We ran r2SCAN+rVV10//rev-vdW-DF2 on CH2CH/IrAl(110) with mixed Al/Ir termination (remark: the same calculation in rev-vdW-DF2 missed its lab check) and found that its E_f (vs. CH4(g), H2(g)) is 1.76 eV.

We ran r2SCAN+rVV10//rev-vdW-DF2 on CH3C(O)CHC(CH2)O(ads) on Rh(111) (remark: the same calculation in rev-vdW-DF2 missed its lab check; the slab's lower magnetic state isn't used) and found that its formation energy taking CH4(g), H2O(g) and H2(g) as reference states is 4.65 eV.

When the CH3C(O)CHCCH adsorbate on a Sc/Si-terminated ScSi(010) slab (bulk axes c < a < b) is calculated with RPBE//rev-vdW-DF2 (remark: the same calculation in rev-vdW-DF2 missed its lab check; the program warned about an electronic state), the formation energy taking CH4(g), H2O(g) and H2(g) as reference states is 5.69 eV.

We ran optB88-vdW//rev-vdW-DF2 on Cp adsorbed on Mo(110) precovered with 11.4 O per nm² (A = 1.75 nm²) (remark: the same calculation in rev-vdW-DF2 missed its lab check on clean surfaces; the layer has a lower arrangement that the search missed) and found that its E_f (vs. CH4(g), H2(g)) is 4.43 eV.